Calculated properties

Task: estimate the ωB97M-V//r2SCAN+rVV10 result for the reaction Ru(EtCp)* + H2 → RuH(EtCp)* + H* (with that H on an atom that held the fragment) on a-Ta2O5 with chemisorbed Ru(EtCp) (OH: 4.7 nm⁻², bound through O, formed from Ru(EtCp)2 + O-H* with EtCpH released) (lateral cell area: 1.27 nm²) (remark: not checked against measurements; one patch of a glass that a learned potential made; the slab has a lower form).
Answer: ΔE‡ relative to the separated reactants 0.87 eV and reaction energy before product desorption, relative to the separated reactants 0.21 eV